First-principles data

PET-OMat-S+D3(BJ) (machine-learned potential) run on YZnNS in #166 finished: lowest Γ-point phonon frequency excluding acoustic modes (imaginary reported as negative) = 54.54 cm-1
PBEsol0+SOC run on Cd2Si2PSb3 in #5 finished: lowest Γ-point phonon frequency excluding acoustic modes (imaginary reported as negative) = 46.00 cm-1
PET-MAD-S 1.6 (machine-learned potential) run on SrPt3Ga2 in #191 finished: lowest Γ-point phonon frequency excluding acoustic modes (imaginary reported as negative) = 69.32 cm-1
DFT (PBEsol) run on SrAg5 in F-43m, on the lattice of CaAg5 finished: lowest Γ-point phonon frequency excluding acoustic modes (imaginary reported as negative) = 59.60 cm-1
DFT (PBEsol) run on MgB2SeS3 in Cm, +2.25% biaxial strain in the (100) plane, other dimensions held finished: lowest Γ-point phonon frequency excluding acoustic modes (imaginary reported as negative) = 75.38 cm-1
r2SCAN meta-GGA run on L12 VRh3, +2.4% strain along the [001] axis, no transverse cell relaxation finished: lowest Γ-point phonon frequency excluding acoustic modes (imaginary reported as negative) = 93.82 cm-1
HSE06 hybrid DFT run on ZrMo2SiC4 in #156 finished: lowest Γ-point phonon frequency excluding acoustic modes (imaginary reported as negative) = 84.46 cm-1
HSE06 hybrid DFT run on La3ZnGa2 in #123 finished: lowest Γ-point phonon frequency excluding acoustic modes (imaginary reported as negative) = 60.14 cm-1
SevenNet-l3i5 (machine-learned potential) run on TaCu3 in #221 finished: lowest Γ-point phonon frequency excluding acoustic modes (imaginary reported as negative) = 99.66 cm-1
DFT (PBEsol) run on TaMo2Si6 in #21 finished: lowest Γ-point phonon frequency excluding acoustic modes (imaginary reported as negative) = 156.3 cm-1, λ = 0.269, electron mean free path λ (300 K) = 7.090 nm
HSE06 hybrid DFT run on Fr2ZnF5 in #123, +1% uniaxial strain parallel to [110] finished: lowest Γ-point phonon frequency excluding acoustic modes (imaginary reported as negative) = 39.16 cm-1
r2SCAN meta-GGA run on Ga7As4Sb3 in #160 finished: lowest Γ-point phonon frequency excluding acoustic modes (imaginary reported as negative) = 31.11 cm-1
PET-OMat-S (machine-learned potential) run on B2 RhAl in Pm-3m, +1% biaxial strain in the (111) plane finished: lowest Γ-point phonon frequency excluding acoustic modes (imaginary reported as negative) = 255.7 cm-1
N12 run on NiAlGe in #216, at 8 GPa finished: lowest Γ-point phonon frequency excluding acoustic modes (imaginary reported as negative) = 241.7 cm-1
DFT (PBEsol) run on NiAs-type NbS, -1% uniaxial strain parallel to [1-100] finished: lowest Γ-point phonon frequency excluding acoustic modes (imaginary reported as negative) = 151.7 cm-1
DFT (PBEsol) run on Al2GeSe in #122, +1% isotropic strain within the (001) plane finished: lowest Γ-point phonon frequency excluding acoustic modes (imaginary reported as negative) = 80.57 cm-1
DFT (PBEsol) run on In2Si2O7 in C2/m finished: lowest Γ-point phonon frequency excluding acoustic modes (imaginary reported as negative) = 106.3 cm-1, mean high-frequency relative permittivity = 3.514, mean long-wavelength refractive index = 1.875
r2SCAN meta-GGA run on In4Al2AsPSb4 in #5 finished: lowest Γ-point phonon frequency excluding acoustic modes (imaginary reported as negative) = 41.44 cm-1
AM05 run on BSi2P in #122, at 8 GPa finished: lowest Γ-point phonon frequency excluding acoustic modes (imaginary reported as negative) = 183.3 cm-1
r2SCAN meta-GGA run on Ba2CuO3 in #71, +1% strain along the [001] axis, no transverse cell relaxation finished: lowest Γ-point phonon frequency excluding acoustic modes (imaginary reported as negative) = 87.81 cm-1
PET-MAD-S 1.6 (machine-learned potential) run on LiTaIrAl in #216 finished: lowest Γ-point phonon frequency excluding acoustic modes (imaginary reported as negative) = 170.9 cm-1
HSE12s run on L12 MnNi3 in Pm-3m, -1.6% biaxial strain in the (001) plane finished: lowest Γ-point phonon frequency excluding acoustic modes (imaginary reported as negative) = 160.5 cm-1
HSE06 hybrid DFT run on V3C4 in #71, using the V3B4 cell parameters finished: lowest Γ-point phonon frequency excluding acoustic modes (imaginary reported as negative) = -72.40 cm-1
DFT (PBEsol) run on W4Mo in Fmmm, +2.4% uniaxial strain along [010], other dimensions held finished: lowest Γ-point phonon frequency excluding acoustic modes (imaginary reported as negative) = 79.39 cm-1